formula & case & theory & remark & result \\
\hline
hexagonal 2H-WSe$_2$ (P63/mmc) with Se sites 2.08% occupied by Si (6.7×10²⁰ dopants/cm³) & neutral dopants periodically arranged in the layered bulk, cell fixed to the undoped r2SCAN+rVV10 one, spin-orbit interaction omitted & r2SCAN on r2SCAN+rVV10 geometries & not checked against measurements & energy of the conduction valley at 0.25 of the way from K to H relative to the band edge in the undoped host 0.255 eV; change on doping in the energy of the conduction valley at 0.25 of the way from K to H relative to the band edge -0.024 eV; depth of the K hole valley below the top of the valence band in the undoped host 0.225 eV; doping-induced change in the energy separation between the valence band maximum and the valence valley at K -0.129 eV \\
hexagonal WSe$_2$ (2H, P63/mmc) with 6.25% F occupancy of the Se site (2.0×10²¹ F atoms/cm³) & bulk layered host, neutral dopants in periodic supercell geometry, lattice held at undoped r2SCAN+rVV10 values, site sym. m, w/o SOC & TASK on r2SCAN+rVV10 geometries & not checked against measurements; another form is close in energy, and other methods may prefer it & energy of the conduction valley at 0.25 of the way from K to H relative to the band edge in the undoped host 0.097 eV; change on doping in the energy of the conduction valley at 0.25 of the way from K to H relative to the band edge -0.065 eV; depth of the K hole valley below the top of the valence band in the undoped host 0.222 eV; doping-induced change in the energy separation between the valence band maximum and the valence valley at K 0.004 eV \\
hexagonal WSe$_2$ (2H, P63/mmc) with 12.5% Ti occupancy of the W site (2.0×10²¹ Ti atoms/cm³) & neutral dopants periodically arranged in the layered bulk, cell fixed to the undoped r2SCAN+rVV10 one, spin-orbit interaction omitted & r2SCAN on r2SCAN+rVV10 geometries & not checked against measurements; its carriers are neither clearly free nor bound & energy of the conduction valley at 0.25 of the way from K to H relative to the band edge in the undoped host 0.255 eV; change on doping in the energy of the conduction valley at 0.25 of the way from K to H relative to the band edge -0.020 eV; depth of the K hole valley below the top of the valence band in the undoped host 0.225 eV \\
hexagonal 2H-MoSe$_2$ (P63/mmc) with Mo sites 4.17% occupied by Tc (6.7×10²⁰ dopants/cm³) & bulk vdW solid, neutral dopant array, undoped-host lattice parameters from r2SCAN+rVV10, site point group mm2, SOC off & LAK on r2SCAN+rVV10 geometries & not checked against measurements; another form is close in energy, and other methods may prefer it & energy of the conduction valley at 0.25 of the way from K to H relative to the band edge in the undoped host 0.172 eV; change on doping in the energy of the conduction valley at 0.25 of the way from K to H relative to the band edge -0.002 eV; depth of the K hole valley below the top of the valence band in the undoped host 0.313 eV; doping-induced change in the energy separation between the valence band maximum and the valence valley at K -0.006 eV \\
2H-WSe2 (P63/mmc) with Fe on 4.17% of the W sites (6.7×10²⁰ cm⁻³) & bulk layered crystal, periodic array of neutral dopants, at the undoped r2SCAN+rVV10 lattice, site symmetry -6m2, no spin-orbit coupling & r2SCAN on r2SCAN+rVV10 geometries & not checked against measurements; another form is close in energy, and other methods may prefer it & energy of the conduction valley at 0.25 of the way from K to H relative to the band edge in the undoped host 0.255 eV; depth of the K hole valley below the top of the valence band in the undoped host 0.224 eV \\
2H-WS2 (P63/mmc) with I on 1% of the S sites (3.7×10²⁰ cm⁻³) & bulk layered crystal, periodic array of neutral dopants, at the undoped r2SCAN+rVV10 lattice, no spin-orbit coupling & r2SCAN on r2SCAN+rVV10 geometries & not checked against measurements; its carriers are neither clearly free nor bound & energy of the conduction valley at 0.25 of the way from K to H relative to the band edge in the undoped host 0.169 eV \\
hexagonal MoSe$_2$ (2H, P63/mmc) with 6.25% Te occupancy of the Se site (2.0×10²¹ Te atoms/cm³) & neutral dopants periodically arranged in the layered bulk, cell fixed to the undoped r2SCAN+rVV10 one, spin-orbit interaction omitted & r2SCAN on r2SCAN+rVV10 geometries & not checked against measurements & energy of the conduction valley at 0.25 of the way from K to H relative to the band edge in the undoped host 0.179 eV; change on doping in the energy of the conduction valley at 0.25 of the way from K to H relative to the band edge 0.075 eV; depth of the K hole valley below the top of the valence band in the undoped host 0.323 eV; doping-induced change in the energy separation between the valence band maximum and the valence valley at K -0.018 eV \\